Simulation summary

freestanding ZnO thin film with (110) surfaces and 10 cation layers derived from the Fm-3m rocksalt structure, cell: 2×2, cell area: 51 Å², H$_2$O uptake: 5 per face per cell
functional: one-shot HSE06 on r²SCAN+rVV10 orbitals and geometries
remark: not checked against measurements
0 K formation energy E$_{form}$ relative to wurtzite bulk (P63mc) and H$_2$O(g): 195.5 meV per cation
parent-phase energy above bulk wurtzite (P63mc): 256.7 meV per cation